{"formula": "PtNi3Si4", "sg": "Cmc2_1, No. 36", "xc": "GFN1-xTB (tight binding)", "remark": "doubtful: it relaxed to a cell whose proportions differ from the given one's by over 8%", "volume per atom [A^3/atom]": 15}
{"formula": "AuInSn", "sg": "P4mm, No. 99", "case": "4 GPa", "xc": "DFT-PBEsol", "volume per atom [A^3/atom]": 21}
{"formula": "ZrGe", "sg": "P6_3/mmc, No. 194", "case": "atoms initially in the NiAs-type arrangement", "xc": "PET-OMAD-S (machine-learned potential)", "volume per atom [A^3/atom]": 21}
{"formula": "Sc2TeS", "sg": "R-3m, No. 166", "xc": "PET-OMat-S (machine-learned potential)", "volume per atom [A^3/atom]": 21}
{"formula": "B3 BeSe", "case": "-1% (111) biaxial strain", "xc": "WC", "volume per atom [A^3/atom]": 17}
{"formula": "U2Ni2In", "sg": "P4/mbm, No. 127", "case": "+1.6% (001) biaxial strain", "xc": "DFT-PBEsol", "volume per atom [A^3/atom]": 18}
{"formula": "Tl2CdGeO4", "sg": "I-4, No. 82", "xc": "DFT-PBEsol", "volume per atom [A^3/atom]": 17}
{"formula": "SnNBr", "sg": "R-3m", "xc": "r2SCAN+D3(BJ)", "volume per atom [A^3/atom]": 19}
{"formula": "Ti2NbCu6Al3", "sg": "P4/mmm, No. 123", "xc": "DFT-HSE06", "remark": "doubtful", "volume per atom [A^3/atom]": 14}
{"formula": "LaOs2Zn2C", "sg": "P4/mmm", "xc": "DFT-r2SCAN", "volume per atom [A^3/atom]": 16}
{"formula": "Sc2Fe2CSn2", "sg": "C2/m, No. 12", "case": "FM spin arrangement", "xc": "DFT-PBEsol", "volume per atom [A^3/atom]": 16}
{"formula": "MgZn3STe3", "sg": "Amm2, No. 38", "case": "uniaxially strained by +2% along [100]", "xc": "DFT-PBEsol", "volume per atom [A^3/atom]": 27}